## TaAl3 [I4/mmm], D022 structure, in biaxial tension in (001), equal strains in the plane, free along its normal
RPBE results
true stress averaged over the two in-plane directions at ε_biax = 0.8%: 2.37 GPa
true stress averaged over the two in-plane directions at ε_biax = 2%: 5.59 GPa
true stress averaged over the two in-plane directions at ε_biax = 4%: 10.0 GPa
true stress averaged over the two in-plane directions at ε_biax = 6%: 13.5 GPa
true stress averaged over the two in-plane directions at ε_biax = 8%: 16.2 GPa
true stress averaged over the two in-plane directions at ε_biax = 10%: 18.2 GPa